Computed values

Task: estimate the HSE06 ΔSCF on r2SCAN+rVV10 geometries result for an O atom (in CH3O3S, which has no bond to the surface; bonded to S; accepting 2 H bonds from O) of reacted MeSO3H (split into CH3O3S (with no bond to the surface) and H (on O)) on hydroxylated alpha-phase Al$_{2}$O$_{3}$ (0001) with 15.3 × 10¹⁴ bridging OH groups per cm² (surface concentration Γ = 0.73 nm⁻²) (remark: not checked against measurements; other products may be lower).
Answer: ΔE$_{B}$(O 1s) vs. S-bound O in CH3SO3H(g) -2.31 eV